Computed values

monoclinic Sb4SeS3I4 (Pm) by DFT (PBEsol) (remark: doubtful: the cell and its end members may not have kept one structure) => alloy formation enthalpy from the P21/m parent compounds SbSI and SbSeI 0.961 meV per atom